DFT results

intermetallic YScPd in P31m, Zn atom occupying a Sc lattice site (Zn_Sc), 1 in every 9 substituted by PBEsol => energy of substitution -0.35 eV
Ga4NP3 in R3m, Sb atom occupying a P lattice site (Sb_P) (site 2 of 3), 1 in every 12 substituted by SevenNet-l3i5+D3(BJ) (machine-learned potential) => energy of substitution 1.31 eV
intermetallic Ba2RuIrGa6 in Fm-3m, Al atom occupying a Ga lattice site (Al_Ga), 1 in every 24 substituted by r2SCAN => energy of substitution 0.03 eV
Hf3Ti3Al2 in Pmmm, Sn substituting for Al, 1 in 8 by r2SCAN => energy of substitution 0.00 eV